{"compound": "Mo (molybdenum)", "method": "SCAN", "incompressibility [GPa]": 272, "experiment": "bulk modulus 259.77 GPa (cubic, 298 K)"}
{"compound": "InPt", "space_group": "Pm-3m", "system": "with the lattice vectors of InRh", "method": "GGA-PBEsol", "incompressibility [GPa]": 235}
{"compound": "Co5Cu3", "space_group": "P-6m2", "method": "EAM (force field)", "incompressibility [GPa]": 154}
{"compound": "Li3Cd", "space_group": "Fm-3m", "system": "with the lattice vectors of Li3Au", "method": "PBE+D4", "incompressibility [GPa]": 45}
{"compound": "Ge2SSe", "space_group": "P4/mmm", "method": "GGA-PBE", "incompressibility [GPa]": 61}
{"compound": "W2Ti2Si3Ge", "space_group": "Pmm2", "method": "PET-OMat-S (machine-learned potential)", "incompressibility [GPa]": 167}
{"compound": "Al3Sb2Bi", "space_group": "I-4m2", "method": "GGA-PBE", "incompressibility [GPa]": 46}
{"compound": "fluorite-type PtGa2", "space_group": "Fm-3m", "method": "LDA", "incompressibility [GPa]": 138}
{"compound": "monoclinic Ba2BiTaO6", "method": "GGA-PBE", "incompressibility [GPa]": 123}
{"compound": "SrHfO3 (strontium hafnium oxide)", "space_group": "Pm-3m", "system": "with the lattice vectors of SrRuO3", "method": "PET-OMat-S (machine-learned potential)", "incompressibility [GPa]": 273}
{"compound": "ReCoGe2", "space_group": "P2_1", "method": "PET-OMat-S (machine-learned potential)", "incompressibility [GPa]": 169}
{"compound": "Ta3Mo3Co7", "space_group": "R3m", "method": "MACE-MPA-0 (machine-learned potential)", "incompressibility [GPa]": 224}
{"compound": "PbSn3S4", "space_group": "R-3m", "method": "MACE-MPA-0 (machine-learned potential)", "incompressibility [GPa]": 55}
{"compound": "Te (tellurium)", "space_group": "P4/mmm", "method": "GGA-PBE", "incompressibility [GPa]": 51, "experiment": "Te (P3121): bulk modulus 23 GPa (298 K, isothermal)"}
{"compound": "Zn3S2Te", "space_group": "P3m1", "method": "Stillinger-Weber (force field)", "incompressibility [GPa]": 106}
{"compound": "Sc3TiN4", "space_group": "Pm-3m", "system": "with the lattice vectors of YSc3N4", "method": "SevenNet-0 (machine-learned potential)", "incompressibility [GPa]": 135}